{"formula": "ZrPt3S8", "sg": "P-3m1", "case": "on the lattice of Hf3ZrS8", "xc": "BEEF-vdW", "remark": "without LO-TO splitting", "highest-frequency Γ mode without LO–TO splitting [cm-1]": 316}
{"formula": "Ti₃VC₂Si₂", "sg": "Pm", "xc": "hybrid DFT (HSE06)", "DOS within ~0.2 eV of E_F [states/eV per atom]": 0.365}